First-principles data

We ran AM05 on a nanosheet of magnesium iodide and found that its calculated widest band gap in the vicinity of the Fermi level is 3.740 eV and its calculated highest occupied to lowest unoccupied eigenvalue gap is 3.740 eV. When Pt_{i}^0 in PtSSe (space group P-3m1) (24-atom cell) is calculated with PBE+D3(BJ), the maximum host-atom displacement is 0.510 Å. We ran LDA on HfZrSn2S8 (space group Pm) and found that its electron band mass is 0.70 m_0. We ran r2SCAN+D3(BJ) on a sheet of CdSn5O6 (space group Pmm2) (1 layer) and found that its cleavage energy E_cl is 0.55 J/m². We ran r2SCAN+D4 on a neutral Ga-on-As antisite in Ga4P2SbAs (space group I-4) (40-atom cell, from the pure elements) and found that its defect formation energy is 2.23 eV. We ran r2SCAN+D3(BJ) on the (110) face of Li2GaPTe (space group P4/mmm) (5.0 Å film) (remark: doubtful: it includes the strain energy of another functional's geometry) and found that its E_surf is 0.44 J/m². We ran LDA on the (11-20) surface of Mg2Zn2S3Se (space group P3m1) (9.9 Å film) (remark: doubtful: it includes the strain energy of another functional's geometry) and found that its E_surf is 0.59 J/m². We ran PET-OMAD-S+D3(BJ) (machine-learned potential) on the (11-20) surface of BeCdZnSe3 (space group P3m1) (4.0 Å film) and found that its E_surf is 0.50 J/m². We ran r2SCAN+rVV10 on Bi_{Sn} (next to 6 S) in SnSSe (space group P3m1) (1 in 8) and found that its lattice parameter along the a axis is 3.778 Å, its c lattice constant is 12.17 Å, its mean dopant-site bond length (CN = 6) is 2.730 Å and its change in cell volume per atom is 1.359 %. When the (11-20) face of rhombohedral perovskite BiAlO3 (10.7 Å film) is calculated with PBE0, the E_vac − E_CBM is 2.94 eV. When the (100) face of MgHg2 (space group I4/mmm) (9.8 Å film) is calculated with LDA (remark: doubtful: it includes the strain energy of another functional's geometry), the E_surf is 0.79 J/m². When the (11-20) surface of Mg2CdZnS4 (space group R-3m) (3.7 Å film) is calculated with PBEsol, the E_surf is 0.40 J/m².